| formula | space group | method | silver electric field gradient (V_zz) [×10²¹ V/m²] | Ag-site field-gradient asymmetry parameter | manganese electric field gradient (V_zz) [×10²¹ V/m²] | Mn-site field-gradient asymmetry parameter | magnitude of the Mn quadrupole coupling constant [MHz] | position of the highest-frequency peak in the manganese NQR spectrum [MHz] |
|---|---|---|---|---|---|---|---|---|
| Li2AgMnCl6 | P1, triclinic | r2SCAN+U | -4.79 | 0.09 | -1.72 | 0.25 | 13.7 | 4.06 |